First-principles data

- orthorhombic Mn7O6F2 (Imm2): r2SCAN+U theoretical VBM–CBM gap 1.2 eV
- WBr2F (C2/m): r2SCAN+rVV10 net magnetization 0.0 μB per atom
- triclinic LiTa2O6H (P1): r2SCAN+rVV10 theoretical VBM–CBM gap 3.8 eV
- cubic Hg3Gd (Pm-3m): r²SCAN theoretical density 12.91 g/cm^3, atomization energy per atom 1.73 eV atom⁻¹, DOS(E_F) 0.69 per eV per atom
- NH4VCl4 (I41/a): r2SCAN+U+rVV10 (remark: the magnetic order is undecided) maximum magnetic moment on an individual atom 1.67 μB, J_s 0.13 T, energy change from FM to the most stable non-FM ordering 0.0 meV per magnetic atom
- SrHSeI (P63mc): r2SCAN+rVV10 net magnetization 0.0 μB per atom
- orthorhombic CoBaN (Cmcm): r²SCAN theoretical VBM–CBM gap 0.2 eV
- tetragonal Al2ZnZr (I4/mmm): r²SCAN theoretical density 5.14 g/cm^3, energy relative to competing phases 73 meV/atom, atomization energy per atom 4.03 eV atom⁻¹, DOS(E_F) 0.39 per eV per atom
- cubic HgNi3N (Pm-3m): r2SCAN+rVV10 net magnetization 0.0 μB per atom
- orthorhombic tungstic oxide (Pnma): r2SCAN+rVV10 net magnetization 0.0 μB per atom
- orthorhombic Bi2Mn3 (Ibam): r²SCAN net magnetization 1.0 μB per atom
- Cu5F14 (P-1), transition: Curie: LDA force theorem, Monte Carlo force-theorem Curie point 204 K